F-containing O vacancy near the interface of Al2O3 on an As-terminated GaAs(001) surface, 1.8 Å into the amorphous Al2O3 from interface 1, the upper As-terminated (001) face of GaAs against Al2O3
functional: DFT-r2SCAN
remark: one site in one model; not checked against measurements
energy gained by binding F, relative to interstitial F 5.4 Å into a-Al2O3, for E_F at the GaAs valence-band edge: 1.35 eV